Calculated properties

When Cd(C2H6OS)2(SCN)2 [P-1] is calculated with r2SCAN and r2SCAN+rVV10, the ε(0) is 4.

When Ca4AsNSe [I4mm] is calculated with r²SCAN, the ε(0) is 23.

When AuBa2N [R-3m] is calculated with r2SCAN and r2SCAN+rVV10, the ε(0) is 30.

We ran r2SCAN+U and HSE06 on UMnO4 [Imma] and found that its ε(0) is 16.

When PtMnSbO6 [Pc] is calculated with r2SCAN+U and HSE06, the ε(0) is 11.

When Sr2B2S5 [P1] is calculated with r2SCAN and r2SCAN+rVV10, the ε(0) is 7.

We ran r2SCAN and r2SCAN+rVV10 on SnAg2SrSe3S [P1] and found that its ε(0) is 15.

When C4H2N5O6Rb [Pc] is calculated with r2SCAN and r2SCAN+rVV10, the ε(0) is 4.

When Sc3GaO6 [Cmc21] is calculated with r²SCAN, the ε(0) is 17.

When Y3La5O12 [I2_12_12_1] is calculated with r²SCAN, the ε(0) is 16.

We ran r²SCAN on BiLuO3 [R-3] and found that its ε(0) is 28.

We ran r²SCAN on MoAgNaO4 [Pnma] and found that its ε(0) is 8. As measured, MoAgNaO4 (spinel-like) has a static permittivity of 7.9 (ceramic, microwave, sintered at 400 C).

When CuBSeS [I2_12_12_1] is calculated with r²SCAN, the ε(0) is 10.

When MgBaSiS4 [P2_1/m] is calculated with r²SCAN, the ε(0) is 14.

We ran r²SCAN on In2MgGeO6 [R3] and found that its ε(0) is 12.

We ran r2SCAN and HSE06 on PuOF [P4/nmm] and found that its ε(0) is 13.

When WScSr2O6 [R-3] is calculated with r2SCAN+U and HSE06, the ε(0) is 27.

We ran r2SCAN and r2SCAN+rVV10 on Ba6TeSe2S3 [C2/m] and found that its ε(0) is 13.

When LaAg2BiO2S2 [P4mm] is calculated with r²SCAN, the ε(0) is 91.

When ZnPbF6 [R-3] is calculated with r²SCAN, the ε(0) is 7.

We ran r2SCAN+U and HSE06 on Ni3Mg5O8 [R-3m] and found that its ε(0) is 10.

We ran r²SCAN on gamma-MgH2 and found that its ε(0) is 10.

We ran PBEsol+U on AuEu3O6 [P-1] and found that its ε(0) is 17.

When CoBi12O20 [I23] is calculated with r2SCAN+U and HSE06, the ε(0) is 46.

When YSbSe3 [P2_1/m] is calculated with r2SCAN and r2SCAN+rVV10, the ε(0) is 18.

When Ca2LiSiN3 [P2_1/c] is calculated with r²SCAN, the ε(0) is 15.

When WOI3 [P42/mnm] is calculated with r2SCAN+U+rVV10 and HSE06, the ε(0) is 21.

We ran r²SCAN on NaNdS2O8 [P-1] and found that its ε(0) is 8.

When Bi2Si3O9 [P63/m] is calculated with r²SCAN, the ε(0) is 10.

When YAu2(SO4)4 [C2/m] is calculated with r2SCAN and HSE06, the ε(0) is 8.

When Ga2I3 [P2_1/c] is calculated with r2SCAN and r2SCAN+rVV10, the ε(0) is 23.

When Dy2OS2 [Pnma] is calculated with r²SCAN, the ε(0) is 16.